Simulation summary

- monoclinic HfO2 in P21/c, interstitial N: r2SCAN (remark: the spin is unsure; a lower state may be missing) number of unpaired electrons (q = +3) 0.0, number of unpaired electrons (q = +2) 1, number of unpaired electrons (q = +1) 0.0, number of unpaired electrons (q = 0) 1, number of unpaired electrons (q = -1) 0.0, m_loc(N), q = +2, PAW-sphere projection 0.52 Bohr magnetons
- B-tantala in C2/c, No. 15, cadmium substituting for tantalum (CdTa): r2SCAN number of unpaired electrons (q = +3) 0.0, number of unpaired electrons (q = +2) 1, number of unpaired electrons (q = +1) 0.0, number of unpaired electrons (q = -2) 1, number of unpaired electrons (q = -3) 0.0, m_loc(Cd), q = +2, PAW-sphere projection 0.01 Bohr magnetons
- rutile (titanium dioxide), nickel in an interstitial position (Ni_i): r2SCAN (remark: a lower state may be missing) number of unpaired electrons (q = +4) 0.0, number of unpaired electrons (q = +3) 1, number of unpaired electrons (q = +2) 2, number of unpaired electrons (q = 0) 0.0, m_loc(Ni), q = +3, PAW-sphere projection 0.81 Bohr magnetons, m_loc(Ni), q = +2, PAW-sphere projection 1.54 Bohr magnetons
- HfZrO4 in P-1, C on Hf's site, an ordered alloy: r2SCAN number of unpaired electrons (q = 0) 0.0, number of unpaired electrons (q = -1) 1, number of unpaired electrons (q = -2) 0.0, m_loc(C), q = -1, PAW-sphere projection 0.43 Bohr magnetons
- h-boron nitride in P6_3/mmc, No. 194, cobalt substituting for boron (CoB): r²SCAN+rVV10 number of unpaired electrons (q = +1) 1, number of unpaired electrons (q = -1) 3, number of unpaired electrons (q = -2) 2, m_loc(Co), q = +1, PAW-sphere projection 0.84 Bohr magnetons, m_loc(Co), q = -1, PAW-sphere projection 2.34 Bohr magnetons, m_loc(Co), q = -2, PAW-sphere projection 1.71 Bohr magnetons